Computed values

Q: What does SevenNet-0 (machine-learned potential) give for TaAsSe (Pbcm) (remark: without LO-TO splitting)?
A: The top zone-centre optical mode is 232 cm^-1.

Task: estimate the PET-OMat-S (machine-learned potential) result for GaIn$_3$PSb$_3$ (R3m, rhombohedral) (at p = 1 GPa) (remark: without LO-TO splitting).
Answer: top zone-centre optical mode 292 cm^-1

Task: estimate the PET-OMat-S (machine-learned potential) result for Cu$_2$O$_6$SiSn (Pmm2, orthorhombic) (sheared by +0.75% between the [100] and [010] axes) (remark: not the ground state; without LO-TO splitting).
Answer: top zone-centre optical mode 893 cm^-1

Q: What does optPBE-vdW give for CsAu (Fm-3m) (remark: without LO-TO splitting)?
A: The top zone-centre optical mode is 55 cm^-1.

Q: What does DFT-r2SCAN give for InZn$_3$ (I4/mmm, tetragonal) (lattice fixed to that of Pd$_3$In) (remark: without LO-TO splitting)?
A: The top zone-centre optical mode is 184 cm^-1.

Q: What does DFT-r2SCAN give for GaIn$_2$Zr (I4/mmm, tetragonal) (remark: without LO-TO splitting)?
A: The top zone-centre optical mode is 191 cm^-1.

Q: What does rVV10 give for AuGaSSe (R3m) (on the lattice of InGaSSe) (remark: without LO-TO splitting)?
A: The top zone-centre optical mode is 256 cm^-1.

Q: What does PET-OMAD-S (machine-learned potential) give for AuGeAs2 (C2/m) (remark: without LO-TO splitting)?
A: The top zone-centre optical mode is 221 cm^-1.